Calculated properties

Within TPSS, Pt2CuAl (P4/mmm) (uniaxial strain ∥ [110]: +3%, transverse dimensions constant) is found to have a DOS within ~0.2 eV of E_F of 0.185 states/eV per atom and a ⟨v_F⟩ of 6.249 10⁵ m/s.
Mg2ZnO3 (P-3m1) (uniaxial strain ∥ [0001]: -3%, transverse dimensions constant) was studied in HSE06@PBE, where its calculated energy band gap equals 5.28 eV.
Ta3AlC2 (P63/mmc) ((0001) in-plane biaxial strain of +2.4%) was studied in PBEsol, where its DOS within ~0.4 eV of E_F equals 0.273 states/eV per atom, its ΔE vs. the undeformed cell equals 21.22 meV/atom and its mean in-plane stress (negative in compression) equals 9.800 GPa.
TiMoCN (R3m) was studied in r2SCAN, where its DOS within ~0.2 eV of E_F equals 0.373 states/eV per atom and its ⟨v_F⟩ equals 5.435 10⁵ m/s.
ordered Hf0.2Zr0.8O2 (I4/m) ((100) in-plane biaxial strain of +1%) was studied in PBE, where its ΔE vs. the undeformed cell equals 3.178 meV/atom and its mean in-plane stress (negative in compression) equals 4.519 GPa.
Within PBEsol, ordered W0.25Mo0.75 (P2/m) is found to have a DOS within ~0.2 eV of E_F of 0.578 states/eV per atom, a G_Hill of 134.1 GPa and an E_VRH of 348.8 GPa.
RbC8 (P6/mmm) was studied in PET-MAD-S 1.6 (machine-learned potential), where its mean atomic volume equals 13.4 Å3/atom.
ZrSiC2 (R3m) was studied in PBEsol, where its calculated energy band gap equals 0.94 eV.
Within PET-OMat-S+D3(BJ) (machine-learned potential), GeSi3C4 (P3m1) (+0.75% uniaxial strain along [0001]) is found to have a mean atomic volume of 10.7 Å3/atom.
A two-dimensional structure of MoTe2 (biaxial strain ε_∥ = +1.5%) was studied in PET-OMat-S (machine-learned potential), where its ΔE vs. the undeformed cell equals 5.227 meV/atom and its average in-plane stress (tensile positive) equals 1.480 N/m.
Within r2SCAN, PtGe2 (P6/mmm) is found to have a DOS within ~0.2 eV of E_F of 0.705 states/eV per atom and a ⟨v_F⟩ of 5.959 10⁵ m/s.
Ba2ZrSnO6 (P4/mmm) was studied in rigid-ion Morse (force field) (remark: without LO-TO splitting), where its highest phonon wavenumber at q = 0 (without LO–TO splitting) equals 839 cm⁻¹.